Simulation summary

When Rb₄CePa₃S₁₂ in #229 is calculated with r2SCAN+rVV10, the mean Bader charge (Rb) is 0.85 e, the mean Bader charge (Ce) is 1.96 e, the mean Bader charge (Pa) is 2.34 e and the mean Bader charge (S) is -1.03 e.
We ran DFT (r2SCAN) on MnPd₂Ag in #123 (remark: metallic, and in good metals electrons carry most of the heat) and found that its bulk over shear modulus is 2.70, its longitudinal sound speed is 4.56 km/s, its transverse sound speed is 2.27 km/s, its mean sound speed is 2.55 km/s, its Debye temperature is 304 K and its minimum lattice thermal conductivity is 0.82 W/(m K).
We ran r2SCAN+rVV10 shifted to the HSE06 gap on RbKCrS3 in C2/c and found that its refractive index at long wavelengths is 2.41, its electronic permittivity is 5.81, its refractive index at 589 nm is 2.64, its birefringence at long wavelengths is 0.387, its birefringence at 589 nm is 0.854 and its onset of direct absorption at 1 per μm is 1.23 eV.
When AgCuVO₄ in #62 is calculated with r2SCAN+U, the net magnetic moment is 0.00 μB per atom.
When Cs₂NpI₂Br₄ in #139 is calculated with r2SCAN+rVV10, the magnetisation is 0.097 T.
When C₁₇H₁₂MnNO₄ in #2 is calculated with r2SCAN+rVV10, the volume is 10.2 Å³ per atom.
When Ca₂NiPtZn in #44 is calculated with DFT (r2SCAN), the resistivity times mean free path along worst axis is 18.7 ×10⁻¹⁶ Ω m².
When CrCoPt₂ in #139 is calculated with DFT (r2SCAN), the interband ε2 (3 eV) is 16 and the interband ε2 (5 eV) is 7.5.
We ran DFT (r2SCAN) on Sc2PdGa2 in P4/mbm and found that its reflectance (450 nm) is 46 %, its reflectance (550 nm) is 53 %, its reflectance (633 nm) is 48 % and its reflectance (650 nm) is 48 %.
We ran hybrid DFT (HSE06) on Pr₇BBr₁₂ in #148 (remark: 4f levels left out) and found that its calculated band gap is 0.00 eV.
When Ni4AuIn in F-43m is calculated with DFT (r2SCAN), the electrons per atom (filled shells, Ni 3d) is 8.9, the band centre from the Fermi level (filled shells, Ni 3d) is -1.77 eV, the electrons per atom (filled shells, Au 5d) is 9.6, the band centre from the Fermi level (filled shells, Au 5d) is -5.05 eV, the electrons per atom (filled shells, In 5s) is 1.2 and the band centre from the Fermi level (filled shells, In 5s) is -7.13 eV.
When Sr₃Cu₃Zn in #63 is calculated with DFT (r2SCAN), the formation energy is -0.07 eV per atom.
When C3H9Cl2N5 in P-1 is calculated with r2SCAN+rVV10, the hole mass (at 5° from a) is 3.2 m_e, the hole mass (at 8° from b) is 15 m_e and the hole mass (at 4° from the normal to the ab plane) is 44 m_e.
We ran r2SCAN+rVV10 on Ba₃Sn₂Sb₄ in #12 and found that its mean Bader basin volume (Ba) is 30.1 Å³, its mean Bader basin volume (Sn) is 31.0 Å³ and its mean Bader basin volume (Sb) is 44.4 Å³.
When olivine-type NaGdGeO₄ is calculated with DFT (r2SCAN), the shear modulus is 43.8 GPa, the Young's modulus is 113 GPa, the Poisson ratio is 0.29, the density is 5.28 g/cm³, the hydrostatic bulk modulus is 91.4 GPa and the universal anisotropy index is 0.02.
We ran r2SCAN+SOC on AgMg₂NpO₆ in #146 and found that its r2SCAN gap with the coupling is 0.45 eV.
When NH₄ZnBr₃ in #1 is calculated with r2SCAN+SOC, the valence spin splitting is 2 meV, the valence spin splitting coefficient α is 0.06 eV Å and the conduction spin splitting is 0.00 meV.
When SrAgBiS₃ in #11 is calculated with r2SCAN+rVV10 shifted to the HSE06 gap, the calculated onset above band gap is 0.60 eV, the onset of direct absorption at 10 per μm is 3.13 eV, the direct absorption at 589 nm is 0.32 per μm and the efficiency of an ideal solar cell 0.5 μm thick by direct absorption is 11.8 %.
We ran DFT (r2SCAN) on Ca₃Ag₄Au₄ in #71 and found that its resistivity times mean free path along worst axis is 24.4 ×10⁻¹⁶ Ω m².
When Mn₂CoPt in #123 is calculated with DFT (r2SCAN), the shear modulus is 93.9 GPa, the Young's modulus is 241 GPa, the Poisson ratio is 0.28, the density is 11.4 g/cm³, the hydrostatic bulk modulus is 186 GPa and the universal anisotropy index is 0.54.
When La₆Co₂N in #12 is calculated with r2SCAN+rVV10, the calculated band gap is 0.00 eV.
When Sr₃CuZn₃ in #12 is calculated with DFT (r2SCAN), the plasma frequency is 2.92 eV, the rms Fermi velocity is 3.55 ×10⁵ m/s, the resistivity times mean free path is 23.4 ×10⁻¹⁶ Ω m², the lowest plasma frequency is 2.09 eV, the highest plasma frequency is 3.57 eV and the resistivity times mean free path along best axis is 17.0 ×10⁻¹⁶ Ω m².
When metallic lead in #229 is calculated with DFT (r2SCAN), the mean Bader charge (Pb) is 0.00 e.
When protactinium(V) oxide in #15 is calculated with DFT (r2SCAN), the electron mass (along b) is 2.0 m_e and the electron mass (along c) is 2.0 m_e.